Calculated properties

According to r2SCAN+rVV10, the point defect V(O)⁰ (next to 1 Si) in Zn2Si3O8 (space group C2/m) (39-atom cell, chemical potentials of the pure elements) has a ΔEf of 4.47 eV.
At the r2SCAN+rVV10 level, a neutral Te interstitial in V2Pt3Se5Te5 (space group P1) (30-atom cell, from the pure elements) (remark: doubtful: it includes the strain energy of another functional's geometry) shows a ΔEf of 2.99 eV.
At the HSE06 hybrid DFT level, a neutral Y interstitial in YAgS2 (space group Pnma) (32-atom cell, from the pure elements) (remark: doubtful: it includes the strain energy of another functional's geometry) shows a ΔEf of 0.28 eV.
At the SevenNet-l3i5 (machine-learned potential) level, a neutral As vacancy in AuSiAs (space group P1) (36-atom cell, from the pure elements) shows a ΔEf of 1.56 eV.